Computed values

Q: What does rev-vdW-DF2 give for BiGe2SbSe5 [R3m] (-1% biaxial strain in the (0001) plane)?
A: The lattice strain perpendicular to the (0001) planes is 0.973 %.

Task: estimate the DFT-PBE result for MnSSeZn [P3m1] (+1.6% biaxial strain in the (0001) plane).
Answer: lattice strain perpendicular to the (0001) planes -1.288 %